Formula & Space group & System & Theory & Remark & Result \\
\hline
IPdTe & P4$_2$/mmc & - & r2SCAN+rVV10 & - & density 6.81 g/cm³; energy above the lowest-energy combination of other phases -36 meV per atom; E$_{coh}$ 3.15 eV per atom; density of states at the Fermi level 0.31 per eV per atom \\
yttrium thiophosphate & I4$_1$/acd & - & r2SCAN+rVV10 & - & computed band-gap energy 2.56 eV \\
Br$_6$GdSb & C2 & - & r2SCAN+rVV10 & the magnetic order is undecided & maximum local magnetic moment 6.97 μB; saturation magnetic polarisation J$_s$ 0.30 T; lowest energy among non-FM spin configurations, referenced to FM 0.0 meV per magnetic atom \\
Co$_5$Si$_3$ & P6$_3$/mcm & - & r²SCAN & - & density 7.20 g/cm³; energy above the lowest-energy combination of other phases 47 meV per atom; E$_{coh}$ 5.02 eV per atom; density of states at the Fermi level 0.59 per eV per atom \\
C$_2$Mo$_3$ & R-3c & Ne interstitial & r²SCAN & with a doubt in its output & Ne binding energy (one added atom) -5.45 eV \\
SmZrPt6 & P4/mmm & - & r²SCAN & - & shear modulus μ 84 GPa; Young's modulus 222 GPa \\
InScSe$_3$ & R3m & - & r2SCAN+rVV10 & - & magnetization M 0.00 μB/atom \\
CdMg$_2$Se$_3$ & Cmc2$_1$ & - & r2SCAN+rVV10 & - & average volume per atom 26.8 Å³ per atom \\
AlCu$_2$GaS$_4$ & I-4 & Mn interstitial & the study of a defect (r2SCAN, against HSE06's band edges) & - & E$_{form}$ (mid-gap Fermi level, growth conditions favoring the defect) 2.82 eV; ΔE$_f$ of the interstitial (E$_F$ at mid-gap, μ of the pure element) 1.83 eV \\
R-phase Al$_{30}$Mg$_{23}$ & - & - & r²SCAN & - & B$_0$ 62 GPa \\
Co$_6$Si$_4$Tm & P-6m2 & - & r²SCAN & - & average volume per atom 11.9 Å³ per atom \\
CdSiN2 & Pna21 & V on Cd's site & the study of a defect in HSE06 (with r2SCAN's lattice and size correction) & - & donor level below the CBM (HSE06) 0.68 eV; distance of the deepest charge transition level from the closer band edge, calculated with HSE06 0.68 eV \\